1. Au2InSn (Pmmn): r2SCAN interband part of Im ε(ω) at a photon energy of 3 eV 7.9, interband part of Im ε(ω) at a photon energy of 5 eV 3.5
2. Ag4RuY5 (P4/mmm): r2SCAN interband part of Im ε(ω) at a photon energy of 0.5 eV 73, interband part of Im ε(ω) at a photon energy of 0.75 eV 40, interband part of Im ε(ω) at a photon energy of 1 eV 21, interband part of Im ε(ω) at a photon energy of 1.25 eV 14, interband part of Im ε(ω) at a photon energy of 1.5 eV 12, interband part of Im ε(ω) at a photon energy of 2 eV 10
3. HfLaNi2 (P4/mmm): r2SCAN interband part of Im ε(ω) at a photon energy of 3 eV 13, interband part of Im ε(ω) at a photon energy of 5 eV 8.7
4. B4ScV (P6/mmm): r2SCAN interband part of Im ε(ω) at a photon energy of 3 eV 13, interband part of Im ε(ω) at a photon energy of 5 eV 8.9
5. BaIn2Sn6 (Immm): r2SCAN interband part of Im ε(ω) at a photon energy of 3 eV 18, interband part of Im ε(ω) at a photon energy of 5 eV 3.3
6. BCMg2Ni6 (Fm-3m): r2SCAN interband part of Im ε(ω) at a photon energy of 0.5 eV 54, interband part of Im ε(ω) at a photon energy of 0.75 eV 49, interband part of Im ε(ω) at a photon energy of 1 eV 34, interband part of Im ε(ω) at a photon energy of 1.25 eV 28, interband part of Im ε(ω) at a photon energy of 1.5 eV 16, interband part of Im ε(ω) at a photon energy of 2 eV 14
7. IrLa6Pd5 (Immm): r2SCAN interband part of Im ε(ω) at a photon energy of 0.5 eV 33, interband part of Im ε(ω) at a photon energy of 0.75 eV 12, interband part of Im ε(ω) at a photon energy of 1 eV 7.4, interband part of Im ε(ω) at a photon energy of 1.25 eV 12, interband part of Im ε(ω) at a photon energy of 1.5 eV 17, interband part of Im ε(ω) at a photon energy of 2 eV 18
8. Ga6La4Rh7 (Im-3m): r2SCAN interband part of Im ε(ω) at a photon energy of 3 eV 19, interband part of Im ε(ω) at a photon energy of 5 eV 7.7
9. AuBa2Rh (P21/m): r2SCAN interband part of Im ε(ω) at a photon energy of 3 eV 11, interband part of Im ε(ω) at a photon energy of 5 eV 3.8
10. Au2Pd3Ta (Cmmm): r2SCAN interband part of Im ε(ω) at a photon energy of 0.5 eV 28, interband part of Im ε(ω) at a photon energy of 0.75 eV 31, interband part of Im ε(ω) at a photon energy of 1 eV 42, interband part of Im ε(ω) at a photon energy of 1.25 eV 39, interband part of Im ε(ω) at a photon energy of 1.5 eV 34, interband part of Im ε(ω) at a photon energy of 2 eV 28
11. Mg5Sn2 (Ibam): r2SCAN interband part of Im ε(ω) at a photon energy of 0.5 eV 50, interband part of Im ε(ω) at a photon energy of 0.75 eV 36, interband part of Im ε(ω) at a photon energy of 1 eV 31, interband part of Im ε(ω) at a photon energy of 1.25 eV 29, interband part of Im ε(ω) at a photon energy of 1.5 eV 35, interband part of Im ε(ω) at a photon energy of 2 eV 37
12. MnMoTaW (F-43m): r2SCAN interband part of Im ε(ω) at a photon energy of 0.5 eV 75, interband part of Im ε(ω) at a photon energy of 0.75 eV 26, interband part of Im ε(ω) at a photon energy of 1 eV 26, interband part of Im ε(ω) at a photon energy of 1.25 eV 49, interband part of Im ε(ω) at a photon energy of 1.5 eV 64, interband part of Im ε(ω) at a photon energy of 2 eV 39
13. B2La3Pt7 (R-3m): r2SCAN interband part of Im ε(ω) at a photon energy of 3 eV 15, interband part of Im ε(ω) at a photon energy of 5 eV 8.3
14. Al3Ca2InPt4 (P-4m2): r2SCAN interband part of Im ε(ω) at a photon energy of 3 eV 5.3, interband part of Im ε(ω) at a photon energy of 5 eV 6.0
15. Ni5Cu6Zn (Cmmm): r2SCAN interband part of Im ε(ω) at a photon energy of 0.5 eV 76, interband part of Im ε(ω) at a photon energy of 0.75 eV 64, interband part of Im ε(ω) at a photon energy of 1 eV 47, interband part of Im ε(ω) at a photon energy of 1.25 eV 35, interband part of Im ε(ω) at a photon energy of 1.5 eV 25, interband part of Im ε(ω) at a photon energy of 2 eV 17
16. CNSnZr3 (P-3m1): r2SCAN interband part of Im ε(ω) at a photon energy of 3 eV 12, interband part of Im ε(ω) at a photon energy of 5 eV 9.5
17. PrIrP (I41md): r2SCAN interband part of Im ε(ω) at a photon energy of 3 eV 9.5, interband part of Im ε(ω) at a photon energy of 5 eV 9.3
18. AgSnSb2Te4 (P2/m): r2SCAN+rVV10 interband part of Im ε(ω) at a photon energy of 3 eV 9.2, interband part of Im ε(ω) at a photon energy of 5 eV 2.0
19. LaSc2Zr (P4/mmm): r2SCAN interband part of Im ε(ω) at a photon energy of 3 eV 9.6, interband part of Im ε(ω) at a photon energy of 5 eV 4.4
20. AgAu10Ba (Pmmm): r2SCAN interband part of Im ε(ω) at a photon energy of 3 eV 8.4, interband part of Im ε(ω) at a photon energy of 5 eV 4.9
21. Hf7B6CN2 (Cmmm): r2SCAN interband part of Im ε(ω) at a photon energy of 0.5 eV 64, interband part of Im ε(ω) at a photon energy of 0.75 eV 37, interband part of Im ε(ω) at a photon energy of 1 eV 30, interband part of Im ε(ω) at a photon energy of 1.25 eV 23, interband part of Im ε(ω) at a photon energy of 1.5 eV 18, interband part of Im ε(ω) at a photon energy of 2 eV 18
22. Ti3P-type Nb3Si (P42/n): r2SCAN interband part of Im ε(ω) at a photon energy of 0.5 eV 99, interband part of Im ε(ω) at a photon energy of 0.75 eV 67, interband part of Im ε(ω) at a photon energy of 1 eV 51, interband part of Im ε(ω) at a photon energy of 1.25 eV 39, interband part of Im ε(ω) at a photon energy of 1.5 eV 33, interband part of Im ε(ω) at a photon energy of 2 eV 26
23. gamma′-trinickel aluminide (Pm-3m): r2SCAN interband part of Im ε(ω) at a photon energy of 0.5 eV 24, interband part of Im ε(ω) at a photon energy of 0.75 eV 42, interband part of Im ε(ω) at a photon energy of 1 eV 61, interband part of Im ε(ω) at a photon energy of 1.25 eV 48, interband part of Im ε(ω) at a photon energy of 1.5 eV 44, interband part of Im ε(ω) at a photon energy of 2 eV 25
24. Mg3SrZn (P21/m): r2SCAN interband part of Im ε(ω) at a photon energy of 3 eV 5.9, interband part of Im ε(ω) at a photon energy of 5 eV 1.5